Simulation summary

| Compound | Theory | Remark | Result |
|---|---|---|---|
| single Cu adatom on monolayer MoS2 under 1.5% of biaxial tension | r2SCAN+rVV10 | - | adatom–S bond length (shortest) at the most stable site 2.22 Å; zad − z_top(clean) at the lowest-energy site 1.18 Å; Bader charge in the most favourable adsorption site 0.49 e; size of the adatom's Hirshfeld spin moment at its lowest-energy binding site 0.19 μ_B |
| one Co adatom on 0.25 ML S/Cu(111) | r2SCAN+rVV10 | the added element's arrangement is assumed | adatom–S bond length (shortest) at the lowest-barrier diffusion transition state 2.38 Å; Δz from the clean surface's topmost atom, at the saddle point of the hop with the lowest activation energy 0.30 Å; q_Bader at the saddle point of the easiest hop 0.69 e; absolute Hirshfeld spin moment of the adatom at the saddle point of the easiest hop 2.10 μ_B |